Calculated properties

With PBEsol, we obtain for Al2Ni in Fm-3m, No. 225 (remark: without LO-TO splitting) a highest phonon wavenumber at q = 0 (without LO–TO splitting) of 318 cm-1.
Calculations on SnInSe in R-3m, No. 166 with r2SCAN+rVV10 (remark: doubtful: it includes the strain energy of another functional's geometry) yield a ΔEf of -0.4 eV per atom.
Calculations on Sb2PTe3 in Cm, No. 8 (keeping the As2PTe3 lattice) with HSE12 yield a calculated electronic band gap of 0.0 eV.
Calculations on Pb4MnSe2Te3 in I4mm (-2.4% biaxial strain in the (001) plane) with WC (remark: not the ground state) yield a maximum spin magnetic moment on a single atom of 4.567 μ_B.
With SCAN, we obtain for ScMgS2 in R-3m, No. 166 a density of electronic states g(E) within roughly 0.2 eV on either side of the Fermi level of 0.421 states/eV per atom and a ⟨vF⟩ of 4.639 10⁵ m/s.
With WC, we obtain for SnAgSb in P3m1, No. 156 (+0.5% isotropic strain within the (0001) plane) a calculated electronic band gap of 0.0 eV.
With HSE06, we obtain for CuFeP2O6 in R3, No. 146 (remark: doubtful: the cells may be in different spin or electronic states, so their differences needn't come from the stated change) a strong-absorption onset (α = 10 μm⁻¹) of 1.621 eV, a reflectance at 589 nm of 44.95 %, a n(589 nm) of 2.673, an optical constant k at λ = 589 nm of 2.436, a n(193 nm) of 1.390 and an optical constant k at λ = 193 nm of 0.503.
Calculations on GaRu3 in Fm-3m, No. 225 with PBEsol yield an atomic volume of 14 A^3/atom.
With r2SCAN, we obtain for CoHfGe in Pnma, No. 62 (-1.2% isotropic strain within the (001) plane) a ΔE vs. the undeformed cell of 3.986 meV atom⁻¹ and an average in-plane stress (σxx + σyy)/2 (tensile > 0) of -3.470 GPa.
Calculations on AlMnB in Cmmm, No. 65 with SG4 yield an atomic volume of 11 A^3/atom.
Calculations on Ta2Ca3O3S4 in P63, No. 173 with OFR2 (remark: doubtful: the average over energy may be far from the value at the Fermi level itself, and can even change the other way) yield a density of electronic states g(E) within roughly 0.4 eV on either side of the Fermi level of 0.261 states/eV per atom.
Calculations on RuCoTa in P63/mmc, No. 194 with vdW-DF (remark: doubtful: it includes the strain energy of another functional's geometry) yield a ΔEf of -0.3 eV per atom.
With HSE06, we obtain for Mg3WN4 in C2/m (+0.5% biaxial strain in the (001) plane) a cell length a of 8.959 Å, a lattice parameter b of 7.158 Å, a cell length c of 6.049 Å, a density of 5.356 g/cm3, an avg. NN distance rNN of 1.954 Å and a d_min(W–first shell) of 1.862 Å.
With PBEsol, we obtain for Ni5Pt4 in C2/m, No. 12 (magnetic moments reversed on every other (010) plane) (remark: doubtful: the run may have ended in a false, metastable or unconverged electronic or spin state) a density of electronic states g(E) within roughly 0.4 eV on either side of the Fermi level of 1.840 states/eV per atom, a maximum spin magnetic moment on a single atom of 0.461 μ_B and a total energy relative to the FM-initialised calculation of 28.44 meV per Ni atom.
Calculations on Mo2WS2Se2Te2 in P3m1, No. 156 (-1% isotropic strain within the (0001) plane) with r2SCAN+D3(BJ) yield an atomic volume of 21 A^3/atom.
With r2SCAN, we obtain for Ag3VS3Te in R3m a hole effective mass mh* harmonically averaged over directions of 0.684 m_0, a VRH shear modulus G of 9.46 GPa, a polycrystalline Young's modulus (Hill) of 24.94 GPa, an elastic stiffness coefficient c11 of 40.25 GPa and an elastic stiffness coefficient c12 of 18.81 GPa.
With LDA, we obtain for Mg6Si2NF in Fm-3m an atomic volume of 15 A^3/atom.
With N12, we obtain for CuCo2Ca2 in Immm, No. 71 (UUD spin structure) a density of electronic states g(E) within roughly 0.4 eV on either side of the Fermi level of 0.986 states/eV per atom, a spin polarisation near the Fermi level of -12.16 %, a maximum spin magnetic moment on a single atom of 0.946 μ_B and an energy referenced to the solution from a parallel initial spin alignment of -7.155 meV per Co atom.
Calculations on NbTaRb2O6 in Imm2, No. 44 with HSE06 yield a conduction-band effective mass of 0.56 m_0.
Calculations on TlU2Se6 in Immm, No. 71 with OFR2 (remark: doubtful: the k-mesh, or the interpolation on it, may be too coarse) yield a net magnetization of 0.4 Bohr magnetons per atom.
With optB88-vdW, we obtain for CaMgTl2Al in I-4m2 an atomic volume of 26 A^3/atom.
With HSE06+D3, we obtain for C10H8I2N2Pt in C2/c (at 0.5 GPa) a longest C bond length in the first coordination shell of 1.455 Å and a volume change of -4.270 %.
Calculations on NiLa2P in Pnma, No. 62 with SevenNet-0 (machine-learned potential) yield a ΔEf of -0.9 eV per atom.
With WC, we obtain for Mg2Pb2SeTe3 in P-4m2, No. 115 a hole effective mass mh* harmonically averaged over directions of 0.626 m_0.
With PBEsol, we obtain for Rb4RuO4 in C2/m a calculated electronic band gap of 0.3 eV.
Calculations on CuCo5Ni2 in Cmmm, No. 65 with PET-OMat-S (machine-learned potential) yield an atomic volume of 11 A^3/atom.
Calculations on Nb2Sn3S2Se8 in P3m1 with HSE06 yield a calculated electronic band gap of 0.0 eV.
With rev-vdW-DF2, we obtain for AlB3N3P in Imm2 (remark: doubtful) a density of electronic states g(E) within roughly 0.2 eV on either side of the Fermi level of 0.168 states/eV per atom.
Calculations on Sn4Cu2Ni in C2/m, No. 12 with PET-OMat-S (machine-learned potential) yield an atomic volume of 19 A^3/atom.
Calculations on Hg2CdS2Se in R3m, No. 160 with r2SCAN yield a ΔEf of -0.4 eV per atom.
With PBEsol, we obtain for Cu8Hg in I4/mmm, No. 139 a ΔEf of 0.0 eV per atom.
With r2SCAN+rVV10, we obtain for Nb6V7 in R-3m a density of electronic states g(E) within roughly 0.4 eV on either side of the Fermi level of 1.009 states/eV per atom.